Simulation summary

Formula & System & Theory & Remark & Result \\
\hline
NH$_{2}$ adsorbed on (111)-oriented iridium after prior adsorption of 1.2 C₅H₅ groups per nm² & lateral cell area: 1.61 nm² & optB88-vdW//rev-vdW-DF2 & the same calculation in rev-vdW-DF2 missed its lab check on clean surfaces & formation energy relative to NH$_{3}$(g) and H$_{2}$(g) -0.30 eV \\
H-occupied O vacancy in amorphous In-Hf oxide with In:Hf = 5:1 & mean over sites, Fermi level at the conduction band minimum, against ½O$_{2}$ and ½H$_{2}$ & HSE06 (relaxed in HSE06) & a learned potential made the glass; not checked against measurements; some of its traps are shallow in r2SCAN, and may ionise in a larger cell & formation energy in charge state -1 4.36 eV \\
Rh(CH2CHCHCH2)Cp adsorbed on Rh(211) precovered with 7.3 CO per nm² & lateral cell area: 1.78 nm² & optB88-vdW//rev-vdW-DF2 & the same calculation in rev-vdW-DF2 missed its lab check on clean surfaces & formation energy (against Rh(CH2CHCHCH2)Cp(g)) -3.19 eV \\
SiH2SiH2 adsorbed on Si-terminated Mo3Si(110) precovered with 4.4 Cl per nm² & 1.35 nm² cell & rev-vdW-DF2 & this method missed its lab check on clean surfaces & formation energy relative to SiH$_{4}$(g) and H$_{2}$(g) -2.01 eV; shift in adsorption energy vs. the clean surface (positive if weaker) -0.16 eV \\
AlH(iPr-amd) adsorbed on Al/Cu-terminated η2-CuAl(001) (axes b < c < a) & iPr-amd: N,N'-diisopropylacetamidinate & RPBE//rev-vdW-DF2 & the same calculation in rev-vdW-DF2 missed its lab check & energy of formation from Al(s), CH$_{4}$(g), NH$_{3}$(g) and H$_{2}$(g) 7.90 eV \\
near-interface arsenic vacancy in the Al$_{2}$O$_{3}$/Ga-terminated GaAs(001) stack & 1.7 Å into the GaAs from interface 1, the upper cation-terminated (001) face of GaAs against Al2O3, at a site bonded to 4 Ga, Fermi level at the VBM of GaAs, against grey As & HISS & one site in one model; the defect moves or rebonds away from this site; not checked against measurements & defect formation energy in charge state -2 6.37 eV; defect formation energy in charge state -3 7.04 eV \\
H interstitial near the o-HfO$_{2}$(100)/a-SiO$_{2}$ interface & 6.1 Å into the orthorhombic HfO2 from interface 2, bonded to 1 O at charge +1, bonded to 2 Hf at charge -1, Fermi level at the VBM of orthorhombic HfO2, against H2 molecules & HSE06 & one site in one model; its depth differs with its charge; not checked against measurements & defect formation energy in charge state +1 -2.80 eV \\
O atom in an interstitial position near the boundary between monoclinic ZrO$_{2}$(001) and amorphous SiO$_{2}$ & 3.6 Å into the monoclinic ZrO2 from interface 1, bonded to 1 O + 3 Zr at charge +2, bonded to 3 Zr at charge -2, Fermi level at the VBM of monoclinic ZrO2, against O2 molecules & r2SCAN & one site in one model; its depth differs with its charge; not checked against measurements & defect formation energy in charge state +2 -0.11 eV; defect formation energy in charge state +1 0.86 eV; defect formation energy in charge state -1 3.11 eV \\
near-interface O interstitial at Al$_{2}$SiO$_{5}$ on GaN(0001) & 3.1 Å into the amorphous Al2SiO5 from interface 2, the N face, (000-1), of GaN against Al2SiO5, bonded to 1 Al + 1 O at charge +1, bonded to 1 Al + 1 Si at charge -2, Fermi level at the VBM of GaN, against O2 molecules & r2SCAN & one site in one model; the defect moves or rebonds away from this site; not checked against measurements & defect formation energy in charge state -1 2.09 eV \\
interstitial-type H defect near the boundary of non-crystalline La$_{2}$O$_{3}$ on non-crystalline SiO$_{2}$ & 3.5 Å from interface 2 in a-SiO$_{2}$, bonded to 1 O for q = +1 and to 1 Si for q = -1, E$_{F}$ at the VBM of a-La$_{2}$O$_{3}$, relative to H$_{2}$ molecules & r2SCAN & one site in one model; not converged with the cell's size; its depth differs with its charge; not checked against measurements & defect formation energy in charge state +1 -2.16 eV; defect formation energy in charge state -1 2.63 eV \\
Al(iPr-amd)(CH3) adsorbed on Al/Cu-terminated θ-CuAl2(101) & iPr-amd: N,N'-diisopropylacetamidinate & r²SCAN+rVV10//rev-vdW-DF2 & the same calculation in rev-vdW-DF2 missed its lab check & energy of formation from Al(s), CH$_{4}$(g), NH$_{3}$(g) and H$_{2}$(g) 5.58 eV \\
self-trapped holes (a peroxide at charge +2) in amorphous InGaZnO4 of low density (5.53 g/cm³) & on atoms near (within a few Å) an O site at the VBM, original bonds O–Ga 1.95 Å, O–Zn 1.97 Å, O–Zn 2.04 Å, O–Zn 2.08 Å, E$_{F}$ at CBM, referenced to the defect-free film & HSE06 & a learned potential made the glass; not checked against measurements, and a related check on crystals missed; a single hole may be bound too weakly; one site in one model; includes a lasting rearrangement of the glass; a lower form of another sort isn't counted & formation energy in charge state +1 2.13 eV \\
interstitial O in amorphous Ga-Zn oxide (Ga:Zn = 5:1) & at a site where it rests at charge 0 as a peroxide ion, with O bonded to Ga at 1.90 Å, Ga at 2.23 Å, Zn at 2.36 Å, and O bonded to Ga at 1.96 Å, Ga at 2.08 Å, Fermi level at the conduction band minimum, against ½O2 & HISS & a learned potential made the glass; not checked against measurements, and a related check on crystals missed; one site in one model; a lower form exists & formation energy in charge state -2 -3.39 eV \\
SiH$_{2}$CH$_{3}$ on Si-terminated TaSi$_{2}$(10$\bar{1}$2) with 3.9 preadsorbed N(CH$_{3}$)$_{2}$ per nm² & lateral cell area: 1.53 nm² & optB88-vdW//rev-vdW-DF2 & the same calculation in rev-vdW-DF2 missed its lab check on clean surfaces; the surface itself rearranges & formation energy taking CH$_{4}$(g), SiH$_{4}$(g) and H$_{2}$(g) as reference states -0.41 eV; shift in adsorption energy vs. the clean surface (positive if weaker) 0.21 eV \\
cyclo[CH$_{2}$CH$_{2}$CH$_{2}$CHCHCH](ads) on Pt(111) & - & rev-vdW-DF2 & this method missed its lab check & formation energy relative to CH$_{4}$(g) and H$_{2}$(g) 3.81 eV \\
a Si vacancy near the interface of nitrided SiO2 on the polar faces of 4H-SiC & 3.2 Å into the 4H-SiC from interface 1, the Si face, (0001), of 4H-SiC against nitrided SiO2, at a site bonded to 4 C, Fermi level at the VBM of 4H-SiC, against Si & HSE06 & one site in one model; not checked against measurements & defect formation energy in charge state -1 9.02 eV; defect formation energy in charge state -2 11.13 eV; defect formation energy in charge state -3 13.90 eV; defect formation energy in charge state -4 17.14 eV \\